DFT results

non-crystalline HfO₂ with an areal fluorine density of 6.7 atoms nm⁻², reaction Ru(tmm)(CO)3 → Ru(tmm)(CO)2* + CO (Ru(tmm)(CO)3 = tricarbonyl(trimethylenemethane)ruthenium), 1.19 nm² periodic slab model; r2SCAN+rVV10 (remark: one patch of a glass that a learned potential made; the slab has a lower form); product-state length of the newly formed Ru–F bond: 2.20 angstrom